Simulation summary

- W2MnB4 [Immm]: r2SCAN meta-GGA largest atomic moment 3.32 μB, magnetisation 0.00 T, size of the spin polarisation at Fermi level 0.00 %, lead of parallel spins over the best other order -107 meV per magnetic atom
- Y5Mo2O12 [C2/m]: r2SCAN+rVV10 (remark: the magnetic order is undecided) largest atomic moment 0.20 μB, magnetisation 0.05 T, lead of parallel spins over the best other order 0.0 meV per magnetic atom
- CaTaWC [C2/m]: r2SCAN meta-GGA largest atomic moment 0.06 μB, magnetisation 0.00 T, size of the spin polarisation at Fermi level 11 %
- Fe2CuAuP2 [P21/m]: r2SCAN+rVV10 largest atomic moment 1.53 μB, magnetisation 0.00 T, size of the spin polarisation at Fermi level 0.00 %
- Ca8La4Ni3Ti6N18 [I4/mmm]: r2SCAN meta-GGA (remark: the magnetic order is undecided) largest atomic moment 0.68 μB, magnetisation 0.05 T, size of the spin polarisation at Fermi level 80 %, lead of parallel spins over the best other order 1 meV per magnetic atom
- Sr2Mo2O5 [Cmmm]: r2SCAN meta-GGA largest atomic moment 0.89 μB, magnetisation 0.00 T, size of the spin polarisation at Fermi level 0.00 %, lead of parallel spins over the best other order -119 meV per magnetic atom
- Zn3VO5 [Pmn21]: r2SCAN+U (remark: the magnetic order is undecided) largest atomic moment 0.75 μB, magnetisation 0.00 T, lead of parallel spins over the best other order 0.0 meV per magnetic atom
- LaF [P-3m1]: r2SCAN meta-GGA largest atomic moment 0.40 μB, magnetisation 0.00 T, size of the spin polarisation at Fermi level 1 %, lead of parallel spins over the best other order -67 meV per magnetic atom
- CoMnFe2V2O10 [Pmc21]: r2SCAN+U largest atomic moment 3.94 μB, magnetisation 0.11 T, lead of parallel spins over the best other order -81.2 meV per magnetic atom
- CoGa2VTe6 [P2/m]: r2SCAN+rVV10 largest atomic moment 2.20 μB, lead of parallel spins over the best other order -11 meV per magnetic atom
- Pb6CuTi5O17 [P4mm]: r2SCAN+rVV10 largest atomic moment 0.65 μB, magnetisation 0.00 T, lead of parallel spins over the best other order -5 meV per magnetic atom
- V5Fe4B2 [Cmmm]: r2SCAN meta-GGA largest atomic moment 2.54 μB, magnetisation 0.40 T, size of the spin polarisation at Fermi level 27 %
- Y2RuO5 [P21/c]: r2SCAN meta-GGA (remark: the magnetic order is undecided) largest atomic moment 1.10 μB, magnetisation 0.25 T, size of the spin polarisation at Fermi level 100 %, lead of parallel spins over the best other order 0.0 meV per magnetic atom
- AlWO2Cl4 [C2/m]: r2SCAN+U+rVV10 largest atomic moment 0.39 μB, magnetisation 0.00 T, lead of parallel spins over the best other order -2 meV per magnetic atom
- HoCCl6 [P63/m]: r2SCAN+rVV10 (remark: 4f moments left out) largest atomic moment 0.43 μB, magnetisation 0.00 T, lead of parallel spins over the best other order -1 meV per magnetic atom
- YZrIrO6 [Cc]: r2SCAN meta-GGA largest atomic moment 0.75 μB, magnetisation 0.00 T, size of the spin polarisation at Fermi level 0.00 %, lead of parallel spins over the best other order -17 meV per magnetic atom